Crystal	Space group	Case	Functional	Remark	Substitutional energy [eV]
CaPd2Ge2	I4/mmm, no. 139	strontium-on-calcium substitution (SrCa), 1 in every 5 substituted	PBEsol	-	0.06
In3GaSe3S	P3m1, no. 156	arsenic-on-sulfur substitution (AsS), ε_biaxial = -3%, strain plane (0001) in the ordered-cell basis, doping level 1/4	MACE-MPA-0 (machine-learned potential)	doubtful: it includes the strain energy of another functional's geometry	1.69
MoSiC2	P3m1, no. 156	nitrogen-on-carbon substitution (NC) (site 4 of 6), 1 in every 24 substituted	PBEsol	-	-1.78
TaWS4	P-6m2, no. 187	vanadium-on-tantalum substitution, 1 in every 4 substituted	PBE	doubtful: it includes the strain energy of another functional's geometry	0.43
MgCdTe2	R3m, no. 160	zinc-on-magnesium substitution (ZnMg), biaxial ε∥ = -2% in (0001) ({111} in cubic indices), 1/7 substitution	PBE	doubtful: it includes the strain energy of another functional's geometry	0.44
α-silicon nitride	P31c, no. 159	carbon-on-nitrogen substitution (CN) (site 4 of 4), 1 in every 16 substituted	PBE	doubtful: it includes the strain energy of another functional's geometry	3.93
In2CS	P3m1, no. 156	titanium-on-indium substitution (TiIn) (4-fold site), ε_biaxial = +1%, strain plane (0001) in the ordered-cell basis, doping level 1/18	WC	doubtful: it includes the strain energy of another functional's geometry	-1.10
B3Al2P5	Cm, no. 8	titanium-on-aluminum substitution (TiAl) (site 1 of 2), 1 in every 6 substituted	LDA	doubtful: it includes the strain energy of another functional's geometry	-0.02
Sc3In2N5	C2/m	Pb substituting for In, 1 in 6	r²SCAN	-	2.82
3R-tantalum carbosulfide	R-3m, no. 166	phosphorus-on-sulfur substitution (PS), 1 in every 14 substituted	PET-OMat-S (machine-learned potential)	doubtful: it includes the strain energy of another functional's geometry	1.54
PtSTe	P-3m1	Cl substituting for Te, 1 in 8	PBE+D3(BJ)	doubtful: it relaxed to a cell whose proportions differ from the given one's by over 8%	0.07
Fe2AlO4 spinel	Fd-3m, no. 227	titanium-on-aluminum substitution (TiAl), 1 in every 4 substituted	PBEsol	-	-0.71
Cd4SeTe3	Pm, no. 6	indium-on-cadmium substitution (InCd) (site 2 of 4), 1 in every 16 substituted	PBEsol	-	0.75
InGa3Sb4	P-43m, no. 215	cadmium-on-gallium substitution (CdGa), 1 in every 12 substituted	PBEsol	doubtful	0.39
B1 niobium carbide	-	molybdenum-on-niobium substitution (MoNb), 1 in every 16 substituted	PET-MAD-S 1.6 (machine-learned potential)	-	1.56
InGaZnO4	R3m	N substituting for O (next to 3 In and 1 Zn), 1 in 16	SevenNet-0 (machine-learned potential)	-	4.29
Ga4P3N	P-43m, no. 215	silicon-on-nitrogen substitution (SiN), 1 in every 4 substituted	PBEsol	doubtful: it includes the strain energy of another functional's geometry	0.58
AlTaO4	C2/m	P substituting for O (site 1 of 4), 1 in 24	r²SCAN	doubtful: it includes the strain energy of another functional's geometry	8.76
YSc3AlN5	Cm, no. 8	oxygen-on-nitrogen substitution (ON) (next to 4 Sc and 2 Y), 1 in every 15 substituted	PBEsol	-	-3.16
Ga2AlSb3	P3m1	Zn substituting for Al, 1 in 4	PBE	-	0.44
PbSnPCl	R3m, no. 160	sulfur-on-phosphorus substitution (SP), 1 in every 7 substituted	SevenNet-l3i5 (machine-learned potential)	-	-0.74
VMoB4	Pmmm, no. 47	niobium-on-vanadium substitution (Nb_V), 1 in every 4 substituted	PBEsol	-	0.10
InGaO3	P63/mmc, no. 194	tin-on-gallium substitution (SnGa), 1 in every 6 substituted	PBE	doubtful	1.63
2H-tungsten diselenide	P63/mmc, no. 194	niobium-on-tungsten substitution (NbW), 1 in every 8 substituted	MACE-MPA-0+D3(BJ) (machine-learned potential)	-	-0.90